Calculated properties

According to PBE0-D3(BJ)//ωB97X-D3(BJ), the gas-phase dissociative electron attachment e⁻ + Ir(acac)(CO) → Ir(CO)⁻ + acac (acac: acetylacetonato) (remark: not checked against measurements) has a thermochemical reaction threshold ΔE(0 K) of 2.39 eV.

According to r²SCAN + T-matrix and Boltzmann transport, a P substitutional on N (P_N) in β-silicon nitride (6h N site, neutral, P relaxed off the site, 1e20 defects/cm³, averaged over directions) (remark: this method missed its lab check; may not be converged in the phonon mesh; this method makes the pure crystal's conductivity far too high) has a LTC at 300 K with the defect modelled solely by its mass difference ΔM of 166 W/mK and a lattice thermal conductivity at 300 K with defect scattering from force-constant changes only of 122 W/mK.

According to transition-state theory on HSE06-D3(BJ)//r²SCAN+rVV10, tetrakis(dimethylamido)hafnium adsorbed on a full inhibitor layer of acetic acid (bound by AcOH + OH* → C2H3O2* + H2O; 4.1 per nm²), less one molecule per cell, on a-MoO3 with 4.1 OH/nm² (Mo native oxide model) (1.46 nm² cell) (remark: not checked against measurements; a structure isn't fully relaxed; its electronic state is in doubt; one patch of a glass that a learned potential made; the reference layer relaxed to a lower form; with estimated vibrations) has an Arrhenius activation energy Ea,des for desorption of the intact molecule, T = 250 °C of 1.73 eV, a log10 k_des (k_des in s⁻¹) for desorption of the intact molecule at 150 °C of -0.3, a log10 k_des (k_des in s⁻¹) for desorption of the intact molecule at 250 °C of 3.7 and a log10 k_des (k_des in s⁻¹) for desorption of the intact molecule at 350 °C of 6.4.

According to HSE06 (partly with r²SCAN force constants) + T-matrix and Boltzmann transport, a H interstitial (H_i) in gallium phosphide (charge -1, no free-carrier scattering, 1e20 defects/cm³) (remark: the same calculation in r2SCAN missed its lab check on dopants that give free carriers; the defect's scattering is probably a little low) has an average inverse phonon lifetime due to defects at 0.5 THz of 0.014 ns⁻¹, an average inverse phonon lifetime due to defects at 1 THz of 0.30 ns⁻¹, an average inverse phonon lifetime due to defects at 1.5 THz of 4.4 ns⁻¹, an average inverse phonon lifetime due to defects at 2 THz of 190 ns⁻¹ and an average inverse phonon lifetime due to defects at 3 THz of 55 ns⁻¹.

According to LDA, Ba-doped antipolar orthorhombic Pbca HfO2 with 3.12% Ba on the cation sites and 1.56% charge-compensating O vacancies on the O sites (clamped to the polar phase's (111) plane at +1% biaxial strain, in its own lowest orientation, one quasi-random Hf31BaO63 cell) (remark: not checked against measurements) has a shortest lattice parameter of the pseudocubic cell of 4.991 Å, an intermediate axis length of the pseudocubic unit cell of 5.050 Å and a longest pseudocubic lattice constant of 5.223 Å.

According to HSE06 on r²SCAN geometries, vacancy-mediated Cu diffusion in vanadium nitride (P-6m2) (on N's site, paired with a vacancy of N) (remark: not checked against measurements; an upper bound; a hybrid on so coarse a k-mesh is unreliable in a metal; activation energies built on it missed their lab check) has a migration barrier within the (001) plane of 2.76 eV.

At the HISS level, a W substitutional on Si (W_Si) in 4H-silicon carbide (on the quasi-cubic site of Si, net spin 0 μB at charge +2 and 1 μB at charge +1) (remark: such values missed their lab check) shows a spectral width of the emission at T = 0 K (e⁻ capture, initial q = +2) of 0.41 eV and an emission FWHM at 0 K for hole capture in charge state +1 of 0.41 eV.

At the PBEsol ΔSCF on r²SCAN+rVV10 geometries level, a C atom (in a molecule with no bond to the surface; bonded to 3 H and O; one of 3 alike) of intact adsorbed SiPh(OMe)3 on OH-terminated α-cristobalite SiO2(101) bearing 4.9 single Si–OH groups per square nanometer (coverage 0.61 per nm²) (remark: not checked against measurements) shows a core-level C 1s binding-energy shift (relative to C bonded to 3 H and O in gaseous SiPh(OMe)3) of 0.29 eV.

According to r²SCAN+rVV10, the etch step (*Si)SiF3 → *SiF + SiF2(g) (SiF2 leaving; once the site has reacted with 2 HF) on dimer-reconstructed Si(100)-(2×1) surface with each dimer atom capped by one H (1.18 nm² cell) has a ΔE_ZPE for the activation barrier of -0.06 eV and a ZPE correction to ΔEr to the separated products of -0.09 eV.

At the RPBE ΔSCF on r²SCAN+rVV10 geometries level, a surface W atom (bonded to 10 W, and to Cl of the adsorbate; level with the adsorbate-free surface's top heavy atom; one of 3 alike) beside the adsorbed product of the step MoO2Cl2 → MoO2Cl* + Cl* on adsorbate-free W(110) (coverage 0.88 per nm²) (remark: its lab check passed, but had no case like this; the product may have lower forms) shows a W 4f7/2 core-level binding energy (CLBE, Fermi-level reference, aligned to one measured peak) of 31.23 eV and a W 4f7/2 binding energy shift relative to the substrate peak of -0.17 eV.

At the r²SCAN level, B at the Σ9 (221)[1-10] symmetric tilt grain boundary in fcc Rh (one solute atom per 0.87 nm²) (remark: not checked against measurements; the host has moments that may be an artifact) shows an E_seg^FS of an interstitial solute from bulk Rh, solute kept at its as-cleaved position (negative = bound) of -0.62 eV.

According to transition-state theory on rev-vdW-DF2//r²SCAN+rVV10, the etch step *Hf + *OH + HF(g) + H2O(g) → *Hf-F + H2O(g) + H2O(g) (HF turning OH into H2O, with H2O as the proton's relay) on OH-covered amorphous HfO2 (6.7 nm⁻²) (1.19 nm² cell) (remark: not checked against measurements; one patch of a glass that a learned potential made; the barrier may be largely the molecule's release from another site; the products lie above the transition state) has a log10 k_ads→TS (s⁻¹) at 25 °C, adsorbed state as reactant of 7.3, a log10 k_ads→TS (s⁻¹) at 250 °C, adsorbed state as reactant of 9.6 and a log10 k_ads→TS (s⁻¹) at 600 °C, adsorbed state as reactant of 10.8.

At the HSE06-D3(BJ)//r²SCAN+rVV10 level, the reaction Hf* + 4 F* + iPrOH(g) → Hf vacancy + HfF3(OiPr)(g) + HF(g) at a top Hf atom (originally bonded to 6 F) on HfF4(100) facet (1.52 nm² cell) (remark: r2SCAN+rVV10 missed its lab check on which materials etch) shows an overall reaction energy per removed atom of 3.50 eV.

At the optB88-vdW on rev-vdW-DF2 geometries level, an ordered monolayer of the sulfonic acid C6H6O3S (R-SO3H → RSO3* + ½ H2, R = phenyl) on bare Cu(111) (4.55 molecules per nm², 2 per cell) (remark: this kind of calculation missed its lab check; such changes were mostly too negative; noisy by about 0.05 eV) shows a change in work function after coating (Δφ) of -2.15 eV.

According to rev-vdW-DF2, HCOOH adsorbed on Ir(111) has a closest O(ads)–Ir(surf) contact of 2.16 Å, a longest O–C bond in the adsorbed species of 1.30 Å, a length of the C–H bond in the adsorbed state of 1.10 Å and a length of the O–H bond in the adsorbed state of 1.02 Å.

According to optB86b-vdW on r²SCAN geometries, dissolved Al in MoP (P-6m2) (rich limits set by the pure elements or spontaneous vacancies, ignoring other compounds) (remark: not checked against measurements) has an equilibrium activation energy for diffusion by the interstitial mechanism, relative to its most stable site (Mo-rich limit) of 5.54 eV and an equilibrium activation energy for diffusion by the interstitial mechanism, relative to its most stable site (P-rich limit) of 4.95 eV.